Formula & Space group & System & Theory & Remark & Result \\
\hline
anatase (TiO$_2$) & - & titanium-site chromium, charge +1, spin 1/2, about Cs symmetry, nucleus: Ti with 6 O at 1.87 to 2.02 Å, 3.0 Å from the atom with the most spin, mean of 2 alike & DD-PBE0 on HSE06 geometries & not checked against measurements & quadrupole coupling eQVzz/h of ⁴⁷Ti 10.9 MHz \\
V_Al with added H near the a-Al$_2$O$_3$/a-InGaZnO$_4$ interface & - & 1.8 angstroms inside the Al$_2$O$_3$ (amorphous) from interface 1 & HSE06 & one site in one model; includes a wider rearrangement of the stack; not checked against measurements & binding energy (positive if bound) relative to a free H atom (charge -2 before and after) 5.39 eV; binding energy (positive if bound) relative to a free H atom (Fermi level at the CBM of amorphous InGaZnO4) 3.78 eV \\
4H-SiC/SiO$_2$ heterostructure formed on the polar faces & - & Si dangling bond (backed by three C) with added SH (charge +1; spin moment 1 μB; 0.7 Å into the amorphous SiO2 from the interface at the Si face (0001) of 4H-SiC; nearest its centre are S at 0.8 Å, H at 1.3 Å and Si at 1.7 Å) in a stack & PBEsol on HSE06 geometries & atoms' shifts narrowly missed their lab check; one small model of the interface & initial-state O 1s binding-energy shift caused by the defect (one atom 3.4 Å from the defect's centre) 0.78 eV; initial-state Si 2p binding-energy shift caused by the defect (one atom 3.4 Å from the defect's centre) 0.70 eV; initial-state Si 2p binding-energy shift caused by the defect (one atom 3.5 Å from the defect's centre) 0.50 eV; initial-state Si 2p binding-energy shift caused by the defect (one atom 3.8 Å from the defect's centre) 0.47 eV; initial-state Si 2p binding-energy shift caused by the defect (one atom 4.3 Å from the defect's centre, the lower in value of 2 sorts there) 0.43 eV; initial-state Si 2p binding-energy shift caused by the defect (one atom 4.3 Å from the defect's centre, the higher in value of 2 sorts there) 0.52 eV \\
amorphous In-Zn oxide (In:Zn = 1:5) & - & H atom (neighbours Zn at 1.69 Å (which has 3 O), Zn at 1.76 Å (4 O); nearest O at 2.41 and 2.55 Å) at an O vacancy with one H 2.7 Å away (charge 0; as H on metal; the missing O was bonded to 1 In and 2 Zn; the metals nearest to the vacant site are In at 1.7 Å, Zn at 2.2 Å, Zn at 2.5 Å, Zn at 2.6 Å and Zn at 3.1 Å) & r²SCAN & a learned potential made the glass; this form is never the stable one in HSE06 & net s spin on the atom (in its PAW sphere) 0.020 electrons \\
wurtzite AlN & P63mc & Be on Al's site next to Zn on Al's site, charge -1, spin 1/2, about Cs symmetry, nucleus: N with 1 Be at 1.81 Å, 2 Al at 1.90 Å and 1 Zn at 2.24 Å, with the most spin & r²SCAN on HSE06 geometries & in a test radical the isotropic part was over 25% off the all-electron value & isotropic ¹⁴N hyperfine coupling a 35.5 MHz; axial ¹⁴N hyperfine coupling b (A∥ = a + 2b) 28.8 MHz \\
InGaZnO4 & - & recoiling O atom, layered, Ga/Zn-ordered structure, axes b < a < c, bonded to 1 Ga and 3 In, 182-atom cell at 0 K, kicked about 3° off [001], 56° from pointing at a bonded neighbour, on a line that passes 1.7 Å from the O atom 4.5 Å ahead, one trajectory after a recoil of 15.7 eV & r²SCAN molecular dynamics & may be off, as a trajectory didn't conserve energy well & kinetic energy of the struck atom (at 2.45 fs) 14.93 eV; kinetic energy of the struck atom (at 4.09 fs) 13.85 eV; kinetic energy of the struck atom (at 5.76 fs) 12.54 eV; kinetic energy of the struck atom (at 8.37 fs) 10.47 eV; kinetic energy of the struck atom (at 12.2 fs) 8.01 eV; kinetic energy of the struck atom (at 18.96 fs) 5.18 eV \\
atomic C on Cl-precovered Mo(110) (8.9 Cl/nm²) & - & surface cell area 1.12 nm² & rev-vdW-DF2 & the surface itself rearranges; the layer rearranges into a higher form than its reference, and a lower one may exist & net Bader charge on the adsorbate -1.32 e; work function change on adsorption 0.07 eV; highest harmonic wavenumber of the adsorbate 735 cm-1 \\
amorphous In-Ga-Zn-O (In:Ga:Zn = 10:1:1) & - & In atom (bonded to 5 O; 3.56 Å from the defect) at an O vacancy (charge +2; the missing O was bonded to 2 In and 2 Zn; nearest metals Zn at 2.2 Å, In at 2.3 Å, In at 2.5 Å, Zn at 2.5 Å and In at 3.4 Å) & r²SCAN & such values missed their lab check, which had only other elements; a learned potential made the glass & quadrupole coupling C_Q of ¹¹⁵In -113 MHz; field-gradient asymmetry η 0.64 \\